Simulation summary

| Formula | System | Method | Remark | Result |
|---|---|---|---|---|
| Si0.5Ge0.5(100), with OH on each dimer's Si and H on its Ge, on alternate sides of the row | etch step (*Ge)(*GeH)(*Si)Si(OH) + H2O(g) → (*Ge)(*Si)Si(OH)2 + *GeH2 (H2O breaking the Si-Ge dimer bond), at the Si that starts bonded to O at 1.66, Si at 2.36, Ge at 2.40 and Ge at 2.46 Å, whose 2.46 Å bond breaks, 1.22 nm² cell | r2SCAN+rVV10 | its k-points omit Γ, so the gap may be too wide; one random arrangement of the alloy | slab valence band maximum (VBM) including surface states, relative to vacuum, before reaction -4.72 eV; E_LUMO (slab, before reaction, vs. vacuum) -3.24 eV |
| abstraction reaction MoOCl4 + CH3 → MoOCl3 + CH3Cl in the gas phase | - | r2SCAN-D4//ωB97X-D3(BJ) | the same calculation in ωB97M-V missed its lab check on transition metals' reaction enthalpies | molar reaction enthalpy ΔrH at T = 298 K -103.5 kJ/mol |
| charge-compensated V-doped polar orthorhombic HfO2 (Pca2_1) with V on 12.5% and vacancies on 3.12% of the cation sites | 0 GPa, Hf27V4O64 quasirandom supercell, single configuration | DFT (LDA) | not checked against measurements | bulk modulus (Voigt–Reuss–Hill average) 180 GPa; shear modulus G (VRH) 86 GPa |
| thermal ALD of Rh on Rh(211) from Rh(CH2CHCH2)(CO)2, then O3 | doses: 10 Pa for 2 s then 100 Pa for 10 s, with 5 s purges | a mean-field microkinetic model on r2SCAN+rVV10//rev-vdW-DF2 (worse than guessing on published processes) | this model missed its lab check; every site acts as a step edge in the model; the precursor already loosens a ligand as it lands; the model has no sink for the precursor's carbon, so any that stays limits growth; saturation is unsure, as dense layers rebuild the surface; the slab's lower magnetic state isn't used | lowest deposition temperature within the ALD window, scanned from 50 to 400 °C 200 °C |